Computed values

TiTaRhPt [I-4m2, #119] / DFT (r2SCAN) / Drude plasma frequency 4.77 eV / Fermi velocity vF (rms) 4.71 ×10⁵ m/s / electrical resistivity times electron MFP 11.0 ×10⁻¹⁶ Ω m² / minimum plasma frequency 4.69 eV / largest principal plasma frequency 4.81 eV / resistivity × MFP along the best axis 9.35 ×10⁻¹⁶ Ω m²
C14H14MnN10 [P21/c, #14] / r²SCAN+rVV10 shifted to the HSE06 gap / calculated onset energy in excess of the band gap Eg 0.06 eV / direct optical absorption onset E_onset at 10 μm⁻¹ 3.75 eV / α_dir(589 nm) 3.8 per μm / photovoltaic efficiency limit of a 0.5 μm film from direct optical transitions 13.7 %
Na4CrO4 [P-1, #2] / r²SCAN+U / DOS effective mass md* of the conduction band 1.3 m_e / electron effective density of states (Nc) at room temperature 3.8e+19 cm⁻³ / energy offset of the next same-spin conduction band 0.38 eV / absolute energy difference between the majority- and minority-spin conduction band edges 0.11 eV / hole effective mass 7.5 m_e / DOS effective mass m*_DOS (holes) 7.4 m_e
CsRb2AgF4 [Cmcm, #63] / DFT (r2SCAN) / E_hull 44 meV atom⁻¹ / cohesive energy 3.48 eV/atom / density ρ 4.48 g/cm³
YIr2Ga3 [Cmcm, #63] / DFT (r2SCAN) / 4d-projected electron count per Y site in the occupied bands 2.0 / band center ε_4d − EF of occupied Y states -2.80 eV / 5d-projected electron count per Ir site in the occupied bands 8.1 / band center ε_5d − EF of occupied Ir states -3.13 eV / 4s-projected electron count per Ga site in the occupied bands 1.1 / band center ε_4s − EF of occupied Ga states -7.48 eV
C14H17F2NO4 [P-1, #2] / r²SCAN+rVV10 / electron effective mass along the a axis 8.3 m_e
C30H28N6NiO4S2 [P-1, #2] / r²SCAN with spin–orbit coupling / spin-orbit-induced spin splitting in the valence band 0.00 meV / valence-band spin-splitting coefficient α 0.00 eV Å / spin splitting of the conduction band 0.00 meV / linear spin-splitting coefficient of the conduction band 0.00 eV Å
Al2Se2S [I41md, #109] / hybrid DFT (HSE06) / calculated lowest direct bandgap 3.50 eV / calculated band gap including spin-orbit coupling 3.46 eV
Ti5RhPt4 [P4/mmm] / DFT (r2SCAN) / largest local spin moment inside an integration sphere 0.62 Bohr magnetons
Li(O2)4 [R-3m, #166] / r²SCAN+rVV10 / shortest O–O bond length 1.20 Å / minimum lithium–oxygen bond distance d_min 2.07 Å
Ti3VAl2N2 [P3m1, #156] / DFT (r2SCAN) / modulus of rigidity 131 GPa / Young's modulus (Y) 310 GPa / lateral contraction ratio ν 0.18 / density ρ 4.51 g/cm³ / B 163 GPa / universal anisotropy index A^U 0.03
Mg2HfO4 [C2/m] / DFT (r2SCAN) / second-order elastic constant C46 34.6 GPa